[DFT (r2SCAN)] an O vacancy with 2 N in place of 2 O beside it near the interface of Al2O3 on Si(001), 0.2 Å into the amorphous Al2O3 from interface 1, the upper (001) face of Si against Al2O3 (remark: one site in one model; includes a wider rearrangement of the stack; not checked against measurements): ΔE_rxn for passivation against N2 and O2 molecules at a mid-gap EF of Si (negative exothermic) = 7.51 eV